S on the Cu site at the (101)[010] symmetric tilt grain boundary in θ-CuAl2, area per solute atom of 0.92 nm² | DFT (r2SCAN) (remark: not checked against measurements; a lower structure of the clean boundary exists; the solute relaxes over 1 Å off that site) | segregation energy from its most stable form, off the lattice sites beside an empty Cu site, in bulk CuAl2 (negative if bound) (most stable site) -0.55 eV